| compound | space group | system | theory | remark | result |
|---|---|---|---|---|---|
| Cu₂O | Pn-3m | Y_Cu, using elemental reference phases for the atomic chemical potentials | hybrid DFT (HSE06) | a hybrid suits this metal reservoir poorly; not checked against measurements | E_form (EF at midgap) -2.57 eV; equilibrium charge state for a mid-gap Fermi level 2 e; defect formation energy of the +2 charge state for EF at the valence band edge -4.61 eV; defect formation energy of the +1 charge state for EF at the valence band edge -3.35 eV |
| single Cu-for-Ni substitution 0.3 Å under the mixed Ni–Si termination of NiSi(111) | - | c > a > b cell setting | rev-vdW-DF2 | - | Δz of Cu from the topmost clean-surface atoms (positive outward) -0.13 angstrom; Cu displacement from the ideal lattice site 0.19 angstrom; nearest-neighbor Cu–Si distance 2.37 angstrom; nearest-neighbor Cu–Ni distance 2.58 angstrom; q_Bader(Cu) -0.21 e; maximal displacement magnitude among host atoms 0.23 angstrom |
| interstitial N at the coincidence interface of NiAl(110) with bcc Ta(110) | - | one solute atom per 0.70 nm², matched at 2:3 surface cells, rotated by 0°, Ta strained by 0.1% and 0.1% | DFT (r2SCAN) | not checked against measurements; an idealized interface, with no sites tried inside the Ta; the conductor would break within itself first | free-surface segregation energy from an interstitial site in bulk NiAl (negative if bound) (solute on the Ta fracture surface) -4.72 eV |
| hydroxylated monoclinic-phase HfO₂ (-111), OH site density 2.3 per nm² terminal plus 2.3 per nm² bridging | - | reaction O-H* + Hf(OMe)4 → O-Hf(OMe)3* + MeOH (first ligand exchange), periodic surface cell, 1.31 nm² | HSE06-D3(BJ)//r2SCAN+rVV10 | r2SCAN+rVV10 missed its lab check on barriers; a higher saddle may lie on the way | Ea (relative to the adsorbed state) 0.87 eV; transition state energy with respect to the isolated reactants -3.29 eV; reverse activation energy from the adsorbed products 0.23 eV; maximum uphill energy along the full pathway through desorption, from any state to any later one 1.54 eV |